First-principles data

Calculations on the gas-phase dissociative ionization e⁻ + Ga(NEtMe)2 → Ga(NEtMe)⁺ + NEtMe + 2 e⁻ with ωB97M-V//ωB97X-D3(BJ) (remark: not checked against measurements) yield a thermochemical threshold energy at 0 K of 8.22 eV. With r2SCAN-D4//ωB97X-D3(BJ), we obtain for the reaction BCl(NH3)(g) + e⁻ → BCl⁻(g) + NH3(g) (remark: not checked against measurements) a thermochemical threshold energy at 0 K of 0.15 eV. With B2GP-PLYP-D3(BJ)//ωB97X-D3(BJ), we obtain for e + CHClBrI → Cl + CHBrI+ + 2e (dissociative ionization, gas phase) (remark: this method's mean absolute error is over its lab check's limit) a thermochemical threshold energy at 0 K of 10.93 eV. Calculations on the gas-phase dissociative electron attachment e⁻ + Si(NMe2)3(OiPr) → Si(NMe2)2(OiPr) + NMe2⁻ with PBE0-D3(BJ)//ωB97X-D3(BJ) (remark: not checked against measurements) yield a thermochemical threshold energy at 0 K of 3.66 eV. Calculations on F⁻ formation from gaseous PtF4 by electron-induced ion-pair dissociation, leaving PtF3⁺ with B2GP-PLYP-D3(BJ)//ωB97X-D3(BJ) (remark: not checked against measurements; a ground state's spin is unsure) yield a thermochemical threshold energy at 0 K of 11.18 eV. With r2SCAN-D4//ωB97X-D3(BJ), we obtain for the gas-phase dissociative electron attachment e⁻ + TiF(NH2) → TiF + NH2⁻ (remark: not checked against measurements) a thermochemical threshold energy at 0 K of 3.41 eV. With CCSD(T)//ωB97X-D3(BJ), we obtain for dissociative electron capture by gaseous TiBr4 to give TiBr3 + Br⁻ (remark: not checked against measurements; some of this molecule's thresholds have a large triples correction) a thermochemical threshold energy at 0 K of 0.09 eV. Calculations on dissociative electron capture by gaseous CFCl2I to give CFClI + Cl⁻ with r2SCAN-D4//ωB97X-D3(BJ) (remark: not checked against measurements) yield a thermochemical threshold energy at 0 K of -0.59 eV. With PBE0-D3(BJ)//ωB97X-D3(BJ), we obtain for the gas-phase ion-pair formation e⁻ + SiH(OMe)3 → SiH(OMe)2⁺ + OCH3⁻ + e⁻ (remark: not checked against measurements) a thermochemical threshold energy at 0 K of 9.97 eV. Calculations on the gas-phase dissociative electron attachment e⁻ + GeCl(NMe2)2 → Ge(NMe2)2⁻ + Cl with ωB97M-V//ωB97X-D3(BJ) (remark: not checked against measurements) yield a thermochemical threshold energy at 0 K of 2.17 eV. With r2SCAN-D4//ωB97X-D3(BJ), we obtain for the Ge(OAc)⁺ + OAc⁻ channel in the electron-impact ion-pair dissociation of gas-phase Ge(OAc)2 (remark: not checked against measurements) a thermochemical threshold energy at 0 K of 7.88 eV. Calculations on the gas-phase dissociative electron attachment e⁻ + SiH2(SMe2) → SiH(SMe2) + H⁻ with CCSD(T)//ωB97X-D3(BJ) (remark: not checked against measurements) yield a thermochemical threshold energy at 0 K of 2.52 eV. With CCSD(T)//ωB97X-D3(BJ), we obtain for H⁻ formation from gaseous HfHCl3 by electron-induced ion-pair dissociation, leaving HfCl3⁺ (remark: not checked against measurements) a thermochemical threshold energy at 0 K of 10.33 eV. With r2SCAN-D4//ωB97X-D3(BJ), we obtain for the reaction GaCl(OH)2(g) + e⁻ → GaCl(OH)⁻(g) + OH(g) (remark: not checked against measurements) a thermochemical threshold energy at 0 K of 1.57 eV. Calculations on dissociative electron capture by gaseous CF3CH2CH3 to give CF3CH2CH2 + H⁻ (parent molecule: 1,1,1-trifluoropropane) with CCSD(T)//ωB97X-D3(BJ) (remark: not checked against measurements) yield a thermochemical threshold energy at 0 K of 3.63 eV. With PBE0-D3(BJ)//ωB97X-D3(BJ), we obtain for the reaction HfCl4(PH3)(g) + e⁻ → HfCl4⁺(g) + PH3(g) + 2e⁻ (remark: not checked against measurements) a thermochemical threshold energy at 0 K of 11.68 eV.